DFT results

With DFT (PBEsol), we obtain for wolframite-type scandium orthotantalate (-2% axial strain in the [010] direction) a cell volume per atom of 11.4 Å^3/atom.
With HSEsol, we obtain for Ca3GaO (Pm-3m) a cell volume per atom of 21.4 Å^3/atom.
Calculations on CsSbTe2 (R-3m) with r2SCAN meta-GGA yield a cell volume per atom of 39.9 Å^3/atom.
Calculations on BaCaNb2B8 (Immm) with DFT (PBEsol) yield a cell volume per atom of 11.0 Å^3/atom.